Simulation summary

first transition state of Ga-P bond breaking in the aqueous etching of GaP by HBr (modeled with the GaCl$_{2}$(H$_{2}$O)-PH$_{2}$ cluster), 3 further explicit waters, etchant at 1 mol/L, its parts already together, a path on which the metal first binds the new group; at this point: H transfer by B3LYP-D4/C-PCM → Ga–P_LG distance (LG: leaving group) 2.348 Å, magnitude of the imaginary frequency ν‡ 1092 cm-1